Simulation summary

crystal	symmetry	experiment	functional	electronic permittivity by r2SCAN
PbPdSi(P₂O₇)₂	P2₁/m	-	r2SCAN meta-GGA	3.31
BiSI	Pmmn	-	r2SCAN meta-GGA	9.99
SrNH	R3m	-	r2SCAN meta-GGA	4.35
CsAlS₂	C2/c	-	r2SCAN meta-GGA	3.36
Sr4H4I3Br	P4mm	-	r2SCAN meta-GGA	3.96
Ba₂GaSbO₆	Fm3̄m	-	r2SCAN meta-GGA	4.55
Mg₂RuH₄	Cmcm	-	r2SCAN meta-GGA	6.02
NaZnP	P4/nmm	-	r2SCAN meta-GGA	7.86
TlF	Pbcm	-	r2SCAN meta-GGA	4.45
BaSnTe2	R-3m	-	r2SCAN meta-GGA	10.08
SnGeF₄	P2₁	-	r2SCAN meta-GGA	3.26
Cs3LaI4Br2	P-4	-	r2SCAN meta-GGA	3.26
LiBiO₂	Pccm	-	r2SCAN meta-GGA	4.87
CdZn(SCN)₄	P1̄	-	r2SCAN meta-GGA	3.46
vacancy-ordered double perovskite Cs₂HfI₆	-	-	r2SCAN meta-GGA	4.04
HgH₂PO₄	P1̄	-	r2SCAN meta-GGA	2.96
GeTe	P63mc	GeTe (R3m): electronic permittivity = 36 (295 K)	r2SCAN meta-GGA	7.77
TlTeO₂F	Cm	-	r2SCAN meta-GGA	4.07
TlPb2Ta3O10	Pmm2	-	r2SCAN meta-GGA	5.02
In2S3	I41md	In2S3 (β, I41/amd): electronic permittivity = 6.5 (300 K, n-type)	r2SCAN meta-GGA	4.27
TlBi₃O₄I₂	Amm2	-	r2SCAN meta-GGA	6.27
defect chalcopyrite ZnGa₂Te₄	I4̄	-	r2SCAN meta-GGA	9.09
Cs₂WO₄	Pnma	-	r2SCAN meta-GGA	2.66
K₃BaHTe₂	I4mm	-	r2SCAN meta-GGA	4.06
Cu₃VO₄	I4̄2m	-	r2SCAN meta-GGA	10.19
MgAl2Ge2O8	Cmce	-	r2SCAN meta-GGA	3.24
LiI·H₂O	Pmma	-	r2SCAN meta-GGA	3.15
CaSiO3	I4/mcm	-	r2SCAN meta-GGA	3.55
Na₃AlSb₂	Ibam	-	r2SCAN meta-GGA	8.11
CsSi₄(SeH)₃Se₇	P1	-	r2SCAN meta-GGA	4.14
LiCa2SiN3	C2/c	-	r2SCAN meta-GGA	4.77
TiWO2(PO4)2	P4/n	-	r2SCAN meta-GGA	4.11